[revTPSS] Y2In3AlN6 (Cm): V/N = 12.8 Å³ per atom